Calculated properties

DFT (PBEsol) gives La-doped wurtzite AlN with La on 16.7% of cation sites ((0001) film, +2% epitaxial strain, one Al40La8N48 SQS supercell) (remark: the same calculation in r2SCAN+rVV10 missed its lab check) an in-plane optical dielectric constant (perpendicular to c) of 5.66 and an εzz^∞ (z ∥ c) of 5.76.

r²SCAN+rVV10 predicts that wurtzite AlN co-doped with 2.08% C and 2.08% O on the anion sublattice (fully relaxed Al48CN46O supercell) (remark: this method missed its lab check) has an in-plane optical dielectric constant (perpendicular to c) of 4.20 and an εzz^∞ (z ∥ c) of 4.41.

r2SCAN meta-GGA predicts that Ca-doped wurtzite ZnO with Ca on 25% of cation sites (unstressed, disorder represented by a single Zn36Ca12O48 quasirandom cell) (remark: the same calculation in r2SCAN+rVV10 missed its lab check) has an in-plane optical dielectric constant (perpendicular to c) of 3.90 and an εzz^∞ (z ∥ c) of 3.92.

r2SCAN meta-GGA predicts that wurtzite AlN with Be on 12.5% of the cation sites and Zr on 12.5% of the cation sites (stress-free, one quasi-random Al36Be6Zr6N48 cell) (remark: the same calculation in r2SCAN+rVV10 missed its lab check) has an in-plane optical dielectric constant (perpendicular to c) of 4.82 and an εzz^∞ (z ∥ c) of 5.03.